[harmonic transition-state theory on RPBE//rev-vdW-DF2] reaction Al(hfac)(CH3)* → Al(CH3)* + hfac* on Al/Cu-terminated η2-CuAl(001) (axes b < c < a), hfac: hexafluoroacetylacetonate (remark: a lower path, on which other bonds change too, may exist): lg(k_fwd/s⁻¹) at 200 °C = -5.1, lg(k_fwd/s⁻¹) at 300 °C = -1.8, lg(k_fwd/s⁻¹) at 400 °C = 0.6, log10 of the reverse reaction rate per site in s⁻¹ at unit coverages and 300 °C = 4.3
[LC-ωPBE-D3(BJ)/SMD//B3LYP-D4] acidic Nb–N hydrolysis of NbO(OH)2-NHNbO(OH)2 (oxidized Nb nitride surface cluster) with H3O⁺(aq), hydrolysis in 1 M etchant with 3 extra explicit solvent waters (remark: this method missed its lab check; the change with temperature is unreliable; the metal has fewer neighbors than in many solids, so may react far more easily than its film; the metal may hold too few waters; ωB97M-V's barriers on metals are below measured ones; forms with a further bridge, which can be much lower, were left out): per-bond log10 TST rate (rate in s⁻¹) for 1 M etchant at T = 80 °C = 9.1, per-bond log10 TST rate (rate in s⁻¹) for 1 M etchant at T = 160 °C = 10.0
[HISS] diamond cubic Si, defect pair of substitutional gallium and substitutional sulfur, total magnetization (μB): 0 for q = +1, 1 for q = 0 (remark: from an extrapolated curve; such barriers missed their lab check, and real ones can be far lower): classical e⁻ capture barrier (CCD curve crossing, q_initial = +1) = 0.12 eV
[rev-vdW-DF2] unmodified rhodium (111), ordered monolayer of the phosphonic acid C2H7O3P (R-PO(OH)2 → RPO3H* + ½ H2, R = ethyl), molecular coverage 4.02 nm⁻², 1 per periodic cell (remark: not checked against measurements): monolayer formation energy per molecule from the uncoated substrate and the vapor (negative values favorable) = -1.62 eV, area-normalized reaction energy with respect to the uncoated substrate and the vapor (negative values favorable) = -6.5 eV/nm², work function of the bare surface = 5.45 eV
[ωB97X-D3(BJ)] the transition state of the gas-phase ligand exchange Rh(MeCp)(chd) + Al(CH3)3 → Rh(CH3)(chd) + Al(MeCp)(CH3)2, singlet path, step 1 of 2; chd: 1,3-cyclohexadiene: imag. freq. (abs. value) = 104 cm⁻¹, total Hirshfeld charge of the reactant 1 fragment = 0.29 e
[ωB97M-V/SMD//B3LYP-D4 with no outer waters] uncharged aqueous species [MoO(H3SiO4)(OH)2(H2O)2], distorted octahedral, doublet, ligand bound by 1 O, protonated at O ×3; ligand, in any protonation state: silicate: IAO charge on Mo = 1.80 e, IAO-derived net charge of bound H3SiO4 = -0.55 e, IAO charge per coordinated OH group (avg.) = -0.47 e, IAO partial charge on the oxo oxygen = -0.58 e, average IAO charge per water ligand = 0.13 e, most positive IAO partial charge among the hydrogen atoms = 0.440 e
[r2SCAN+rVV10] Au2 cluster adsorbed on clean InP(110), lowest-energy structure found, unreacted with the surface (remark: this method missed its lab check): binding energy per atom relative to isolated adatoms (positive = bound) = 0.55 eV, adatom detachment energy (one atom, final state an isolated adatom) = 1.10 eV, formation energy per atom relative to the bulk metal = 0.65 eV, per-atom atomization energy of the supported cluster, to free atoms and the bare surface = 3.16 eV
[ωB97M-V/SMD//B3LYP-D4] wet-etch step in which HF2⁻(aq) cleaves the Si-Si bond of SiH3-SiH3 (cluster model of Si), 2 additional explicit water molecules, 1 M etchant, associative mechanism (remark: this method missed its lab check; the change with temperature is unreliable): activation free energy at 80 °C (largest rise from the reactants or any earlier minimum) = 100.3 kJ/mol, per-bond log10 TST rate (rate in s⁻¹) for 1 M etchant at T = 80 °C = -2.0